Computed values

compound  space group  case  method  result
PbSnCa8O10  P4, no. 75  -  DD-r2SCANH  computed VBM–CBM gap 3.79 eV
Sn2Ca4N  I41/amd, no. 141  nitrogen-site oxygen (O_N), 1 in 4  DFT-PBEsol  ΔE_sub -3.32 eV